DFT results

| compound | symmetry | functional | remark | result |
|---|---|---|---|---|
| CdNiS$_2$ | Fd$\bar{3}$m, No. 227 | PET-OMat-S (machine-learned potential) | - | formation energy per atom -0.27 eV per atom |
| In5N2Sb3 | R3m | DFT (PBE) | - | formation energy per atom 0.28 eV per atom |
| TiBiFe2O6 | R3, rhombohedral | PET-OMat-S (machine-learned potential) | not the ground state | polycrystalline shear modulus in the Voigt-Reuss-Hill approximation 36.63 GPa; E$_{Hill}$ 101.0 GPa; elastic stiffness constant C$_{11}$ 238.7 GPa; elastic stiffness constant C$_{12}$ 130.9 GPa; elastic stiffness constant C$_{13}$ 94.73 GPa; elastic stiffness constant C$_{33}$ 166.2 GPa |
| CaF2-type NiSi$_2$ | - | PET-MAD-S 1.6 (machine-learned potential) | - | lowest ω$_{opt}$(Γ) (< 0 if imaginary) 324.8 1/cm |